Q: What does PBE0-D3(BJ) give for the gas-phase reaction Sb(OSiMe3)3 → Sb(OSiMe3)2 + OSiMe3?
A: The Sb-O distance to the leaving ligand in the reactant is 1.942 Å, the total Wiberg-Mayer bond order to the leaving ligand is 0.72, the relaxed force constant of the bond that breaks is 310 N/m, the Bader charge on the leaving ligand in the reactant is -0.66 e and the electronic dissociation energy to unrelaxed fragments is 404 kJ/mol.